Simulation summary

Sn$_{3}$Ge$_{2}$Si (010) surface (space group Cm), H-capped slab of thickness 6.4 Å by PBEsol → ionization energy 4.69 eV